Task: estimate the PBEsol+SOC result for plutonium diselenide (PuSe$_{2}$) [P4/nmm, tetragonal] (+1.5% biaxial strain parallel to (001)).
Answer: density of states within about 0.2 eV of the Fermi energy 1.988 states/eV per atom, maximum local spin moment 4.648 Bohr magnetons and maximum on-site orbital magnetic moment (absolute value) 2.511 Bohr magnetons

Task: estimate the PBEsol result for Pt$_{3}$Hg$_{5}$ [Cmmm, orthorhombic].
Answer: density of states within about 0.2 eV of the Fermi energy 0.284 states/eV per atom

Task: estimate the rVV10 result for W2VTe4Se2 [P3m1].
Answer: enthalpy of formation -0.17 eV/atom

Task: estimate the r²SCAN result for MgCd$_{2}$Y$_{3}$Au$_{2}$Ag [Amm2, orthorhombic] (Amm2 chemical order, 67% hetero-pairs).
Answer: unit-cell edge length a 3.977 Å, cell parameter along the b axis 13.39 Å, lattice constant c 7.655 Å, mass density 8.290 g/cc and mean nearest-neighbor separation 2.879 Å

Task: estimate the PBEsol result for PaRu2In [Fm-3m].
Answer: unit-cell edge length a 6.601 Å, mass density 12.65 g/cc, mean nearest-neighbor separation 2.858 Å, smallest first-neighbour distance of protactinium 2.858 Å and largest Pa–ligand distance in the first coordination shell 2.858 Å

Task: estimate the PBEsol result for MnFe4Pt3 [Pm] (-1% biaxial strain in the (001) plane).
Answer: largest Mn–ligand distance in the first coordination shell 2.765 Å and strain perpendicular to the (001) plane 0.684 %

Q: What does RPA@r²SCAN give for Ta$_{3}$CrAl$_{2}$C$_{2}$ [P3m1, trigonal] (remark: doubtful: it includes the strain energy of another functional's geometry)?
A: The enthalpy of formation is -0.48 eV/atom.

Q: What does optPBE-vdW give for EuNiGa$_{6}$ [P4/mmm, tetragonal]?
A: The net magnetization is 0.85 μ_B/atom.

Task: estimate the SevenNet-l3i5 (machine-learned potential) result for MoWCoNi$_{2}$Si$_{4}$ [C2, monoclinic] (C2 chemical order, 0% hetero-pairs).
Answer: enthalpy of formation -0.18 eV/atom

Task: estimate the SG4 result for Mg$_{2}$TiHg [P4/mmm, tetragonal].
Answer: cell volume per atom 18.9 Å³ per atom

Task: estimate the r²SCAN+D3(BJ) result for skippenite (Bi$_{2}$Se$_{2}$Te) [R-3m, rhombohedral] (+3% biaxial strain parallel to (11-20)).
Answer: conduction-band effective mass 0.16 m_0

Task: estimate the r²SCAN result for YScZnIn [F-43m].
Answer: unit-cell edge length a 7.124 Å, mass density 5.770 g/cc and mean nearest-neighbor separation 3.085 Å

Task: estimate the HSE06 result for Ni$_{4}$Cu$_{3}$ [I4/mmm, tetragonal] (+1.5% biaxial strain parallel to (001)).
Answer: net magnetization 0.41 μ_B/atom

Task: estimate the SevenNet-l3i5 (machine-learned potential) result for MnFeZn$_{2}$ [I4/mmm, tetragonal] (at 3 GPa).
Answer: K$_{0}$ 163 GPa

Task: estimate the optB88-vdW result for TiW$_{2}$CrN$_{2}$ [P4mm, tetragonal].
Answer: density of states within about 0.2 eV of the Fermi energy 0.339 states/eV per atom

Q: What does PBEsol give for Co$_{7}$LiCu$_{4}$ [Pmm2, orthorhombic]?
A: The density of states within about 0.4 eV of the Fermi energy is 0.946 states/eV per atom, the spin polarization ratio near the Fermi energy is -57.76 % and the maximum local spin moment is 1.607 Bohr magnetons.